{"formula": "Si(110), with one H on each top Si atom", "case": "reaction Si-H* + AlMe3 → Si-AlMe2* + CH4 (ligand exchange on a hydrogen-ended surface), 1.25 nm² cell", "xc": "r2SCAN+rVV10", "remark": "its k-points omit Γ, so the gap may be too wide", "vacuum-aligned lowest empty level of the slab after reaction and purge of any gaseous product [eV]": -3.07}
{"formula": "β-Si3N4(0001) surface with 6.0 NH2/nm² and 6.0 NH/nm²", "case": "reaction N-H* + AlHMe2 → N-AlMe2* + H2 (first ligand exchange), computational cell spanning 1.50 nm^2", "xc": "HSE06-D3(BJ)//r2SCAN+rVV10", "vacuum-aligned lowest empty level of the slab after reaction and purge of any gaseous product [eV]": -0.88}
{"formula": "H-passivated Si(001)-2×1", "case": "reaction GeH3SiH3(g) + H* → SiH3* + GeH4(g) (exchange with a surface group; the molecule's Si atom gives one of its own H atoms to the leaving group, and takes the surface's) at a surface Ge atom next to Si, computational cell spanning 2.36 nm^2", "xc": "HSE06-D3(BJ)//r2SCAN+rVV10", "remark": "its k-points omit Γ, so the gap may be too wide", "vacuum-aligned lowest empty level of the slab after reaction and purge of any gaseous product [eV]": -3.20}
{"formula": "hydroxylated monoclinic ZrO2(001), with 7.5 bridging OH per nm²", "case": "reaction O-AlMeCl* + H2O → O-AlCl(OH)* + CH4 (co-reactant's ligand exchange; following O-H* + AlMe2Cl → O-AlMeCl* + CH4; the grafted Al is bonded to two O and one OH of the surface), 1.07 nm² cell", "xc": "HSE06-D3(BJ)//r2SCAN+rVV10", "vacuum-aligned lowest empty level of the slab after reaction and purge of any gaseous product [eV]": -2.80}
{"formula": "Ge(111), with one H on each top Ge atom", "case": "etch step (*Ge)GeHCl2 + H2O(g) → *GeH + GeHCl2(OH)(g) (H2O breaking the last Ge-Ge back bond), 1.25 nm² cell", "xc": "r2SCAN+rVV10", "remark": "its k-points omit Γ, so the gap may be too wide", "lowest unoccupied eigenvalue of the reacted slab, referenced to the vacuum level, with no gas-phase products present [eV]": -3.20}
{"formula": "amorphous InGaZnO4 surface with 6.9 OH groups per square nanometer", "case": "reaction O-H* + SiMe3(NHSiMe3) → O-SiMe3* + SiMe3(NH2) (first ligand exchange), computational cell spanning 1.16 nm^2", "xc": "HSE06-D3(BJ)//r2SCAN+rVV10", "remark": "one patch of a glass that a learned potential made", "vacuum-aligned lowest empty level of the slab after reaction and purge of any gaseous product [eV]": -3.59}